Formula  Space group  System  Method  Semi-local DFT ionization potential (IP) [eV]  CBM depth below vacuum (semi-local functional) [eV]
BiCl3  P-3  (0001) surface  r²SCAN+rVV10  7.48  3.47